DFT-HSE06 gives ZnMn3O7 (space group #148) (remark: not the ground state) a computed maximum gap around the Fermi energy of 3.476 eV, a computed energy separation between the highest filled and lowest empty states of 3.476 eV and a largest on-site spin moment of 2.749 μB.
DFT-HSE06 predicts that Ga2S2Te (space group #109) has a computed maximum gap around the Fermi energy of 3.091 eV and a computed energy separation between the highest filled and lowest empty states of 3.091 eV.
DD-RSH-CAM predicts that a neutral Al-on-As antisite (site 6 of 6) in GaAl2As3 (space group Pm) (24-atom cell) (remark: doubtful: the moment doesn't fit the electron count, so bands are partly filled on this k-mesh) has a computed maximum gap around the Fermi energy of 0.300 eV, a computed energy separation between the highest filled and lowest empty states of 0.000 eV, a total spin moment ms of the cell of 0.750 μB and a largest on-site spin moment of 0.090 μB.
DFT-r2SCAN gives a neutral Cs vacancy defect (next to 4 Cs, 3 Cu, 4 Rb and 3 Sb) in Cs3Rb2CuSb2 (space group #166) (32-site supercell) a computed maximum gap around the Fermi energy of 1.318 eV and a computed energy separation between the highest filled and lowest empty states of 0.000 eV.
TASK predicts that substitutional O on the N site (next to 5 Sc and 1 Y) in Y2Sc3In2N7 (space group #107) (O doping level: 7.14%) (remark: doubtful) has a computed maximum gap around the Fermi energy of 0.910 eV.
DFT-HSE06 gives substitutional Br on the Se site (site 3 of 3) in Cd4Se3Te (space group #160) (1 out of 12) a computed maximum gap around the Fermi energy of 0.661 eV and a computed energy separation between the highest filled and lowest empty states of 0.000 eV.
DD-r2SCANH gives a neutral O vacancy (site 4 of 7) in Al2GeSiO7 (space group Cc) (44-atom cell) a computed maximum gap around the Fermi energy of 7.144 eV and a computed energy separation between the highest filled and lowest empty states of 7.144 eV.
DFT-PBEsol gives substitutional Al on the Si site (site 1 of 2) in HfSiC2 (space group #186) (Al doping level: 8.33%) a computed maximum gap around the Fermi energy of 0.735 eV and a computed energy separation between the highest filled and lowest empty states of 0.000 eV.
DFT-r2SCAN predicts that a neutral Si-on-Sn antisite in Si2GeSn (space group I212121) (32-atom cell) has a computed maximum gap around the Fermi energy of 0.494 eV and a computed energy separation between the highest filled and lowest empty states of 0.494 eV.
As measured, undoped Ba3Si6N2O12 (P-3) has an optical gap of 5.25 eV (powder, Tauc plot with exponent 1/2, diffuse reflectance). DFT-HSE06 predicts that As substituting for N in Ba3Si6N2O12 (space group P-3) (1 in 4) has a computed maximum gap around the Fermi energy of 4.888 eV and a computed energy separation between the highest filled and lowest empty states of 4.888 eV.
GW (G0W0 from r2SCAN) predicts that substitutional Pb on the Sn site in Sr2CaSnTe4 (space group #10) (1 out of 4) has a computed maximum gap around the Fermi energy of 2.535 eV and a computed energy separation between the highest filled and lowest empty states of 2.535 eV.
DFT-HSE06 predicts that GeSi7 (space group #25) has a computed maximum gap around the Fermi energy of 0.823 eV and a computed energy separation between the highest filled and lowest empty states of 0.823 eV.
DD-r2SCANH predicts that a neutral Tl vacancy in RbTlS (space group C2/m) (36-atom cell) has a computed maximum gap around the Fermi energy of 1.952 eV, a total spin moment ms of the cell of 1 μB and a largest on-site spin moment of 0.095 μB.
DFT-r2SCAN gives CdZn7S6Se2 (space group #1) a computed maximum gap around the Fermi energy of 2.146 eV and a computed energy separation between the highest filled and lowest empty states of 2.146 eV.
DD-r2SCANH predicts that substitutional Te on the At site (site 1 of 2) in LaFAt2 (space group #160) (1 out of 14) has a computed maximum gap around the Fermi energy of 2.013 eV and a total spin moment ms of the cell of 1 μB.
HLE17 gives orthorhombic BeSiN2 (space group #33) a computed maximum gap around the Fermi energy of 6.415 eV and a computed energy separation between the highest filled and lowest empty states of 6.415 eV.
HSE03 gives substitutional P on the O site (5-fold site) in Ba2SrWO6 (space group #12) (1 out of 24) a computed maximum gap around the Fermi energy of 1.196 eV, a computed energy separation between the highest filled and lowest empty states of 1.196 eV, a total spin moment ms of the cell of 1 μB and a largest on-site spin moment of 0.499 μB.
DFT-PBEsol predicts that substitutional Al on the Hg site in Rb6HgS4 (space group #186) (1 out of 4) (remark: doubtful: the moment doesn't fit the electron count, so bands are partly filled on this k-mesh) has a computed maximum gap around the Fermi energy of 1.512 eV and a computed energy separation between the highest filled and lowest empty states of 0.000 eV.
DFT-HSE06 gives a neutral I antisite on the Ge site in RbGeBr2I (space group #11) (30-site supercell) a computed maximum gap around the Fermi energy of 1.012 eV, a computed energy separation between the highest filled and lowest empty states of 0.932 eV, a total spin moment ms of the cell of 1 μB and a largest on-site spin moment of 0.192 μB.
DFT-PBEsol predicts that a neutral Al vacancy defect (site 1 of 4) in Ga3Al4P6As (space group #8) (28-site supercell) (remark: doubtful: the moment doesn't fit the electron count, so bands are partly filled on this k-mesh) has a computed maximum gap around the Fermi energy of 1.237 eV and a computed energy separation between the highest filled and lowest empty states of 0.000 eV.
DFT-HSE06 gives a neutral Zn self-interstitial in Cd5ZnS5Te (space group #156) (36-site supercell) a computed maximum gap around the Fermi energy of 0.696 eV and a computed energy separation between the highest filled and lowest empty states of 0.696 eV.
SG4 predicts that substitutional Hf on the Cd site in CdIn2O4 (space group #141) (1 out of 4) has a computed maximum gap around the Fermi energy of 0.867 eV and a computed energy separation between the highest filled and lowest empty states of 0.000 eV.
DFT-HSE06 gives a neutral F vacancy defect (site 3 of 4) in BaBr2F8 (space group #82) (44-site supercell) (remark: doubtful) a computed maximum gap around the Fermi energy of 2.760 eV.
DFT-HSE06 predicts that Cu substituting for Hg in Hg2ZnS3 (space group C2) (1 in 8) has a computed maximum gap around the Fermi energy of 1.074 eV, a computed energy separation between the highest filled and lowest empty states of 1.050 eV, a total spin moment ms of the cell of 1 μB and a largest on-site spin moment of 0.468 μB.
DFT-HSE06 predicts that substitutional Br on the S site (site 3 of 5) in Zn6S5Se (space group #8) (1 out of 15) has a computed maximum gap around the Fermi energy of 2.294 eV and a computed energy separation between the highest filled and lowest empty states of 0.000 eV.
DFT-HSE06 predicts that a neutral Mg antisite on the Mn site in Li2MgMnF6 (space group #146) (40-site supercell) has a computed maximum gap around the Fermi energy of 6.037 eV, a computed energy separation between the highest filled and lowest empty states of 6.037 eV, a total spin moment ms of the cell of 15 μB and a largest on-site spin moment of 4.424 μB.
DFT-HSE06 gives a neutral Sr vacancy in Sr2LaSbO6 (space group P21/c) (40-atom cell) a computed maximum gap around the Fermi energy of 4.800 eV, a computed energy separation between the highest filled and lowest empty states of 0.272 eV, a total spin moment ms of the cell of 2 μB and a largest on-site spin moment of 0.520 μB.
GW (G0W0 from PBE) predicts that Cs2SrCdCl6 (space group #225) has a computed maximum gap around the Fermi energy of 6.639 eV and a computed energy separation between the highest filled and lowest empty states of 6.639 eV.
DFT-HSE06 predicts that CsK2ScP2O8 (space group #164) has a computed maximum gap around the Fermi energy of 6.158 eV and a computed energy separation between the highest filled and lowest empty states of 6.158 eV.
DFT-HSE06 predicts that a neutral Si vacancy defect (site 1 of 2) in GeSi5N8 (space group #82) (28-site supercell) has a computed maximum gap around the Fermi energy of 2.689 eV, a computed energy separation between the highest filled and lowest empty states of 1.538 eV, a total spin moment ms of the cell of 4 μB and a largest on-site spin moment of 0.558 μB.
r2SCAN+D3(BJ)-ATM gives a neutral La antisite on the Au site in BaLaAuTe3 (space group #63) (36-site supercell) (remark: doubtful: the moment doesn't fit the electron count, so bands are partly filled on this k-mesh) a computed maximum gap around the Fermi energy of 1.046 eV and a computed energy separation between the highest filled and lowest empty states of 0.000 eV.
DFT-HSE06 predicts that Cu6TaVTe8 (space group #115) has a computed maximum gap around the Fermi energy of 1.433 eV and a computed energy separation between the highest filled and lowest empty states of 1.433 eV.